{"formula": "gas-phase reaction Al(C2H5)2F → Al(C2H5)F + C2H5", "xc": "r2SCAN-D4//PBE0-D3(BJ)", "remark": "not checked against measurements", "molar reaction enthalpy at 298 K [kJ/mol]": 290.8}
{"formula": "Mg in place of one Si atom 0.6 Å below the Co/Si-terminated CoSi(100) surface", "xc": "rev-vdW-DF2", "remark": "this method missed its lab check on pure metals; the clean slab may be magnetic", "substitutional energy of Mg at the Si site (μ_Mg and μ_Si from the pure solids) [eV]": 0.93}
{"formula": "Al-terminated (111) surface of CsCl-type NiAl with one Cl adatom per supercell", "case": "128 Å² surface cell", "xc": "PBEsol + Boltzmann transport", "remark": "the same calculation in r2SCAN missed its lab check on pure metals", "diffusivity of surface scattering, 1 - p (0 if perfectly specular)": 0.718, "(ρ − ρ_bulk)·d per surface of a thick film [μΩ cm nm]": 11.24, "σ_diff per defect [Å²]": -6.0, "defect contribution to resistivity times film thickness, relative to the clean surface and normalized to 1 defect/nm² [μΩ cm nm]": -0.94}
{"formula": "elementary step CH2OH* → CH2* + OH* on Al-terminated γ-phase TiAl(110)", "xc": "r2SCAN+rVV10//rev-vdW-DF2", "remark": "the same calculation in rev-vdW-DF2 missed its lab check; the slab's lower magnetic state isn't used", "activation energy from the adsorbed reactant [eV]": 0.46}
{"formula": "a-HfO2 with an OH site density of 6.7 sites/nm²", "case": "reaction O-[C3H9Si]* + HfCp(NMe2)3 → O-Hf(C5H5)(NMe2)2* + [C3H9Si]NMe2 (HfCp(NMe2)3 = (cyclopentadienyl)tris(dimethylamido)hafnium) at a full inhibitor layer of (dimethylamino)trimethylsilane (bound by SiMe3(NMe2) + H* → SiC3H9* + C2H7N; 2.5 per nm²), less one molecule per cell,, 1.19 nm² cell, gas at 10 Pa", "xc": "transition-state theory on ωB97M-V//r2SCAN+rVV10", "remark": "not checked against measurements; from a constrained structure, not a true saddle; one patch of a glass that a learned potential made; the true top may be higher; with estimated vibrations", "log k (base 10, k in s⁻¹) for the surface reaction from the adsorbed state at 250 °C": -6.8}
{"formula": "amorphous In-Zn-O with In:Zn = 2:1", "case": "In atom (bonded to 6 O at 2.09 to 2.50 Å), defect-free, quenched sample 1", "xc": "LAK on r2SCAN geometries", "remark": "such values missed their lab check, which had only other elements; a learned potential made the glass", "¹¹⁵In NMR quadrupolar coupling parameter C_Q [MHz]": -256}
{"formula": "gas-phase reaction Al(OEt)3 + H2S → Al(OEt)2(SH) + EtOH", "xc": "ωB97M(2)//PBE0-D3(BJ)", "remark": "not checked against measurements", "enthalpy change of the reaction at 298 K [kJ/mol]": 22.1}
{"formula": "amorphous phase of InGaZnO4 (270 K/ps quench)", "case": "In atom (neighbours O at 2.04, 2.09 and 2.30 Å; nearest metal Zn at 3.12 Å; 2.88 Å from the defect) with the most spin in its sphere at an O vacancy holding one H (charge 0; as H on metal; the missing O was bonded to 1 In, 1 Ga and 2 Zn; nearest metals Ga at 1.9 Å, Zn at 2.4 Å, Zn at 2.5 Å, In at 2.9 Å and Ga at 3.4 Å)", "xc": "LAK on r2SCAN geometries", "remark": "a learned potential made the glass; this form is never the stable one in HSE06", "s-orbital spin population in the atom's PAW sphere [electrons]": 0.208, "p component of the local spin magnetization in the PAW sphere [electrons]": 0.115, "nd↑ − nd↓ in the atom's PAW sphere [electrons]": -0.011}